{"formula": "Cr3Si4", "sg": "I4/mmm, No. 139", "case": "substrate: Si(001)", "xc": "r2SCAN meta-GGA", "misfit strain for the best simple lattice match to Si(001) [%]": 10.0, "strain ε of the best symmetry-retaining coincidence lattice with Si(001) [%]": 10.0, "in-plane strain for the best simple symmetry-conserving match to the silicon (001) substrate [%]": 10.0, "area of the smallest cell lattice-matched to silicon (001) to within 2% [Å²]": 74}